First-principles data

When an In0.125Al0.5625Ga0.3125N/InxGa1−xN (x = 0.125) heterostructure grown on GaN(10−10) is calculated with HSE06 + SOC, the electron barrier from the first layer into the second is -0.481 eV, the computed first layer's gap is 3.71 eV and the computed second layer's gap is 2.77 eV.

We ran HSE06 + SOC on an AlxGa1−xAs (x = 0.4375)/GaAs heterostructure grown on GaAs(110) and found that its electron barrier from the first layer into the second is -0.370 eV, its hole barrier from the first layer into the second is -0.247 eV, its computed first layer's gap is 1.92 eV and its computed second layer's gap is 1.30 eV.

When an InxGa1−xP (x = 0.625)/InxGa1−xP (x = 0.375) heterostructure grown on GaAs(001) is calculated with HSE06 + SOC, the electron barrier from the first layer into the second is 0.184 eV, the hole barrier from the first layer into the second is 0.0220 eV, the computed first layer's gap is 1.75 eV and the computed second layer's gap is 1.95 eV.

When β-Al0.75In0.25GaO3/β-Al1.25In0.25Ga0.5O3 on β-Al1.25In0.25Ga0.5O3(010) is calculated with a dielectric-dependent hybrid + SOC, the electron barrier from the first layer into the second is 0.243 eV, the computed first layer's gap is 5.62 eV and the computed second layer's gap is 6.03 eV.

When an AlAs1−xSbx (x = 0.0625)/InxAl1−xAs (x = 0.375) heterostructure grown on AlAs0.9375Sb0.0625(001) is calculated with HSE06 + SOC, the electron barrier from the first layer into the second is 0.125 eV, the hole barrier from the first layer into the second is -0.195 eV, the computed first layer's gap is 1.86 eV and the computed second layer's gap is 1.78 eV.

In experiments on the interface of GaSb with ZnTe, the conduction band offset is 1.25 eV (in size, crystalline ZnTe on GaSb(110), photoemission). We ran HSE06 + SOC on a GaSb/ZnTe heterostructure grown on GaSb(110) (remark: this method failed a lab check: barrier for electrons) and found that its electron barrier from the first layer into the second is 0.578 eV.

We ran HSE06 + SOC on a Si1−xGex (x = 0.53125)/Si1−xGex (x = 0.5) heterostructure grown on Si(001) and found that its electron barrier from the first layer into the second is -0.0102 eV, its hole barrier from the first layer into the second is 0.0329 eV, its computed first layer's gap is 0.758 eV and its computed second layer's gap is 0.781 eV.

We ran HSE06 + SOC on an InxGa1−xAs (x = 0.5625)/InAs1−xPx (x = 0.75) heterostructure grown on InP(001) and found that its electron barrier from the first layer into the second is 0.211 eV, its hole barrier from the first layer into the second is 0.281 eV, its computed first layer's gap is 0.601 eV and its computed second layer's gap is 1.09 eV.